Simulation summary

| crystal | functional | reactant Ga-Ge distance to the leaving group [Å] | total bond order to the leaving ligand (Wiberg-Mayer analysis) | relaxed force constant of the bond that breaks [N/m] | sum of Bader atomic charges over the leaving ligand in the reactant [e] | vertical electronic dissociation energy (unrelaxed fragments) [kJ/mol] |
|---|---|---|---|---|---|---|
| gas-phase reaction GaMe2(GeH3) → GaMe2 + GeH3 | PBE0-D3(BJ) | 2.436 | 0.93 | 129 | -0.24 | 289 |